Within DFT-PBEsol, Si-site Co in Ba3SiO5 (I4/mcm) (1 in 4) is found to have a net magnetic moment of the simulation cell (spin only) of 5 Bohr magnetons and a maximum spin magnetic moment on a single atom of 2.835 Bohr magnetons.